Pd4Au3Sn2 in C2/m; DFT-PBEsol; atomic volume: 16.6 Å³ per atom
ordered ScP$_{0.5}$Sb$_{0.5}$ in P4/mmm; hybrid DFT (HSE06); atomic volume: 22.1 Å³ per atom
Al$_{4}$CuIr$_{2}$ in R$\bar{3}$m; DFT-PBEsol; atomic volume: 14.6 Å³ per atom
Sn$_{3}$CaGeO$_{9}$ in C2; MACE-MPA-0 (machine-learned potential); atomic volume: 14.8 Å³ per atom
Au$_{3}$Ni$_{5}$Co$_{2}$Fe$_{2}$ in Cm; DFT (r2SCAN); atomic volume: 12.7 Å³ per atom
Ba4ZnCuH12 in Cmmm; DFT-PBEsol (remark: doubtful: it relaxed to a cell whose proportions differ from the given one's by over 8%); atomic volume: 12.9 Å³ per atom
AlNi$_{2}$Ru$_{4}$Ti$_{2}$Si$_{3}$ in I4mm; DFT-PBEsol; atomic volume: 12.7 Å³ per atom
Sr$_{2}$K$_{2}$STe$_{2}$ in Immm; DFT-PBEsol; atomic volume: 35.3 Å³ per atom
Ga$_{2}$InAs$_{2}$Sb in P1; DFT-PBEsol (remark: doubtful: it relaxed to a cell whose proportions differ from the given one's by over 8%); atomic volume: 26.3 Å³ per atom
LaYBC2 in I4mm; DFT-PBEsol; atomic volume: 15.4 Å³ per atom
MgLa2SnO6 in R-3; hybrid DFT (HSE06); atomic volume: 12.8 Å³ per atom
RhTiGe in P6$_{3}$/mmc; DFT-PBEsol; atomic volume: 14.4 Å³ per atom
half-Heusler BiPdGd; DFT (r2SCAN); atomic volume: 25.4 Å³ per atom
Ni$_{5}$Ir$_{4}$ in I4/mmm; HSEsol; atomic volume: 11.8 Å³ per atom
BaLa4 in I4/mmm; DFT (r2SCAN); atomic volume: 40.9 Å³ per atom
CoRu$_{3}$ in P6$_{3}$/mmc; vdW-DF3-opt1; atomic volume: 12.6 Å³ per atom
InLaCa$_{2}$S$_{4}$ in P2/m; WC; atomic volume: 24.7 Å³ per atom
MnSrTeO$_{6}$ in P312; hybrid DFT (HSE06); atomic volume: 13.4 Å³ per atom
Zn2Ga3Al3 in Immm; DFT-PBEsol; atomic volume: 16.1 Å³ per atom
RhIrMn$_{3}$Se$_{8}$ in Cm; HISS (remark: not the ground state); atomic volume: 22.5 Å³ per atom
SnCuNi$_{4}$ in C2/m; DFT-PBEsol; atomic volume: 11.9 Å³ per atom
ordered SnTe$_{0.25}$S$_{1.75}$ in Fmm2; rVV10; atomic volume: 27.8 Å³ per atom
AlPt$_{5}$Mg$_{4}$ in P4/mmm; DFT-PBEsol; atomic volume: 15.2 Å³ per atom
InTa$_{4}$ in C2/m; DFT (r2SCAN); atomic volume: 18.7 Å³ per atom